First-principles data

MACE-MPA-0 (machine-learned potential) run on In5GaSb6 (C2), (100) surface, 20.5 Å film finished: γ_surf = 0.41 J m⁻²
r2SCAN+SOC run on Ba₂Au₂Sn (Immm), (010) surface, 9.6 Å film (remark: doubtful: it includes the strain energy of another functional's geometry) finished: γ_surf = 0.49 J m⁻²
CHGNet 0.3.0 (machine-learned potential) run on Fe₂Co₂Ni (I4mm), (100) surface, 3.7 Å film finished: γ_surf = 1.80 J m⁻²
DFT-r2SCAN run on AuCu₃In (Imma), (001) surface, 12.7 Å film finished: γ_surf = 1.23 J m⁻²
DFT-HSE06 run on Zr₂Ni₂In (Cmmm), (110) surface, 11.3 Å film (remark: doubtful: it includes the strain energy of another functional's geometry) finished: γ_surf = 2.01 J m⁻²
DFT-PBEsol run on CuAsTe3 (Cmc21), (100) surface, 8.5 Å film finished: γ_surf = 0.19 J m⁻²
DFT-r2SCAN run on Ag6Al (C2/m), (001) surface, 6.3 Å film finished: γ_surf = 1.11 J m⁻²
r2SCAN+D3(BJ)+SOC run on Rh2PdZn3 (P4/mmm), (110) surface, 8.4 Å film (remark: doubtful: it includes the strain energy of another functional's geometry) finished: γ_surf = 2.20 J m⁻²
DFT-PBEsol run on In₃Al₂P₅ (C2/m), (010) surface, 3.7 Å film finished: γ_surf = 0.63 J m⁻²
DFT-HSE06 run on Mg₂HfO₄ (C2/m), (100) surface, 5.3 Å film finished: γ_surf = 0.76 J m⁻²
DFT-PBEsol run on TaPt (Cmcm), (001) surface, 13.4 Å film finished: γ_surf = 2.61 J m⁻²
PBEsol+D3(BJ) run on CdHgZn₂Te₄ (Cm), (010) surface, 8.8 Å film (remark: doubtful: it includes the strain energy of another functional's geometry) finished: γ_surf = 0.46 J m⁻²